When NaLiZnSeS (Cm) is calculated with hybrid DFT (HSE06), the calculated Eg is 2.47 eV.